| Formula | Case | Theory | Remark | Soft-mode wavenumber along a [cm-1] | Soft-mode frequency (E ∥ b) [cm-1] | c-axis soft-mode frequency [cm-1] | Relative weight of the soft mode in the phonon part of the permittivity (E ∥ a) | Proportion of the ionic dielectric response along b arising from the soft phonon | Soft-mode dielectric strength normalised to the sum over all polar phonons (E ∥ c) |
|---|---|---|---|---|---|---|---|---|---|
| Sr₂TiO₄:Ca (Ruddlesden-Popper structure, 2 Ca in place of Sr per 4 f.u.) | lowest arrangement found, stress-free, space group Cm, the ideal Ruddlesden-Popper cell's axes a ≤ b | r2SCAN+rVV10 | this method missed its lab check; its symmetry isn't settled | 140 | 27 | 233 | 0.36 | 0.26 | 0.12 |